[transition-state theory on optB88-vdW//r²SCAN+rVV10] β-Si₃N₄(0001) with Cl and NH coverages of 6.0 and 6.0 nm⁻², reaction Cl* + BuSH → SBu* + HCl (BuSH = butanethiol), surface cell area 1.50 nm², p = 10 Pa (remark: not checked against measurements): Arrhenius activation energy of the gaseous product's desorption step, 250 °C = 0.18 eV, log10 of the desorption rate constant of the gaseous product in s⁻¹ at 250 °C = 12.4